First-principles data

Compound; Case; Method; Remark; Log10 of the rate constant in cm³ molecule⁻¹ s⁻¹ (100 °C, high-pressure limit); Log10 of the rate constant in cm³ molecule⁻¹ s⁻¹ (200 °C, high-pressure limit); Log10 of the rate constant in cm³ molecule⁻¹ s⁻¹ (300 °C, high-pressure limit); Log10 of the rate constant in cm³ molecule⁻¹ s⁻¹ (400 °C, high-pressure limit)
gas-phase reaction MoOF4 + Si(OCH3)(OSiH3)3 → MoO(OSi(OSiH3)3)F3 + CH3F; "second reactant: a molecular model of a methoxy group; surface modeled: silica"; transition-state theory with Eckart tunneling on PBE0-D3(BJ)//ωB97X-D3(BJ); not checked against measurements; -43.9; -38.0; -34.1; -31.3
gas-phase reaction SiCl(CH3)3 + SiH3NHSiH3 → Si(CH3)3(N(SiH3)2) + HCl; "second reactant: a molecular model of an imide bridge; surface modeled: silicon nitride"; transition-state theory with Eckart tunneling on PW6B95-D3(BJ)//ωB97X-D3(BJ); not checked against measurements; -33.1; -29.4; -27.0; -25.3
WO2Cl2 + Zn(C2H5)2 → WO2(C2H5)Cl + Zn(C2H5)Cl (gas-phase ligand exchange); -; transition-state theory with Eckart tunneling on r2SCAN-D4//ωB97X-D3(BJ); "not checked against measurements; overstated, as the saddle lies below the reactants"; -15.3; -15.4; -15.5; -15.5
homogeneous gas-phase protolytic reaction between Zn(C2H5)2 and CH3OH producing Zn(C2H5)(CH3O) and C2H6; -; transition-state theory with Eckart tunneling on PBE0-D3(BJ)//ωB97X-D3(BJ); the same calculation in ωB97M-V missed its lab check on rates; -21.3; -19.9; -18.9; -18.1
NbBr5 + SiH3N(CH3)2 → Nb(N(CH3)2)Br4 + SiH3Br (ligand exchange, gas phase); -; transition-state theory with Eckart tunneling on PBE0-D3(BJ)//ωB97X-D3(BJ); not checked against measurements; -20.5; -19.7; -19.1; -18.6
gas-phase reaction HfCpCl3 + Si(OOH)(OSiH3)3 → Hf(OOSi(OSiH3)3)Cl3 + CpH; "second reactant: a molecular model of a hydroperoxide; surface modeled: silica"; transition-state theory with Eckart tunneling on PW6B95-D3(BJ)//ωB97X-D3(BJ); "not checked against measurements; another of the model's groups binds in the highest saddle, which may lie too low; part of the path wasn't followed, so the barrier may be higher"; -24.4; -23.1; -22.2; -21.5
Al(CH3)2Cl + CH3 → Al(CH3)2 + CH3Cl (abstraction, gas phase); -; transition-state theory with Eckart tunneling on PW6B95-D3(BJ)//ωB97X-D3(BJ); -; -32.1; -28.0; -25.3; -23.5
the gas-phase reaction Ru(dmbd)(CO)2 + Si(OH)(NH2)3 → RuH(OSi(NH2)3)(dmbd)(CO)2; "second reactant: a molecular model of a silanol on nitride; surface modeled: silicon nitride; dmbd: 2,3-dimethylbutadiene"; transition-state theory with Eckart tunneling on PW6B95-D3(BJ)//ωB97X-D3(BJ); "not checked against measurements; part of the path wasn't followed, so the barrier may be higher"; -28.6; -26.2; -24.5; -23.4
the gas-phase addition MoOCl4 + SiH2Cl2 → Mo(SiH2ClO)Cl5; -; transition-state theory with Eckart tunneling on ωB97M-V//ωB97X-D3(BJ); "not checked against measurements; may be far slower at low pressure"; -32.0; -28.5; -26.1; -24.4
gas-phase reaction MoH2Cp2 + cyclo[OSiH2OSiH2OSiH2OSiH2] → MoH(OSiH2OSiH2OSiH2OSiH3)Cp2; "second reactant: a molecular model of a siloxane ring of four Si; surface modeled: silica"; transition-state theory with Eckart tunneling on PBE0-D3(BJ)//ωB97X-D3(BJ); "not checked against measurements; part of the path wasn't followed, so the barrier may be higher"; -42.7; -37.1; -33.4; -30.8
gas-phase protolysis Pt(CH3)3Cp + CH3OH → Pt(CH3O)(CH3)2Cp + CH4; -; transition-state theory with Eckart tunneling on PW6B95-D3(BJ)//ωB97X-D3(BJ); the same calculation in ωB97M-V missed its lab check on rates; -40.8; -35.4; -31.8; -29.3
gas-phase reaction Si(CH3)3(NHSi(CH3)3) + Si(OH)(NH2)3 → Si(CH3)3(OSi(NH2)3) + Si(CH3)3(NH2); "second reactant: a molecular model of a silanol on nitride; surface modeled: silicon nitride"; transition-state theory with Eckart tunneling on r2SCAN-D4//ωB97X-D3(BJ); not checked against measurements; -29.1; -26.6; -25.0; -23.9